Crystal	Symmetry	Case	Functional	Remark	Result
rhombohedral Mn₃Fe₂Ni₂	R3m	-	HISS	-	calculated electronic band gap 0.00 eV
tetragonal LaRu₂AsP	I4mm	-	DFT-r2SCAN	-	V/N 18.4 Å³ per atom
Pd2Pt6Ga	Imm2	-	DFT-HSE06	-	mean density of states in a window of roughly ±0.2 eV centred on EF 0.783 states/eV per atom
rhombohedral Na₂Hg₂CaBi₂	R-3m	-	DFT-HSE06	-	V/N 30.3 Å³ per atom
tetragonal Y₄Ir₃Au	P4/mmm	[100] axis strained uniaxially by +1%	DFT-r2SCAN	-	strain energy 0.872 meV per atom; uniaxial tensile stress (negative in compression) 0.902 GPa
TaIr3Ga2	P4/mmm	at 5 GPa	DFT-r2SCAN	doubtful	second-order elastic constant C11 490.5 GPa
trigonal In₃LaAs₂	P-3m1	in the unit cell of Li₃LaAs₂	DFT-PBEsol	-	mean density of states in a window of roughly ±0.2 eV centred on EF 0.564 states/eV per atom
Cd5HgS3Te3	Cm	+0.8% biaxial strain in the (001) plane	M06-SX	-	calculated Eg (direct) 1.175 eV
Ni2SbAsO8	Imm2	-	r²SCAN+rVV10	-	net spin moment 0.17 μ_B/atom
triclinic Pb₄Sb₆S₁₃	P1	1 GPa	rVV10	-	conduction-band effective mass 0.38 m_0
rhombohedral K₂InBiI₆	R3	-	DFT-PBEsol	-	lowest Γ-point phonon frequency excluding acoustic modes (imaginary reported as negative) 27.33 cm⁻¹
CaNi3Si2	P6/mmm	-	SevenNet-l3i5 (machine-learned potential)	-	formation energy -0.65 eV/atom